First-principles data

Task: estimate the r²SCAN on r²SCAN+rVV10 geometries result for a surface Al atom (bonded to 2 F and 2 O, and to O of the adsorbate; 1.2 Å below the adsorbate-free surface's top heavy atom) beside adsorbed atomic O on amorphous Al2O3 with 7.2 F per nm² (coverage 0.90 per nm²) (remark: one small patch, and a learned potential made the glass; the surface is metastable, as it has a lower form; a bond of the surface opens).
Answer: Al Bader charge (ground state) 2.51 e and net Bader charge of the core-ionized aluminum atom, core-hole charge included 3.00 e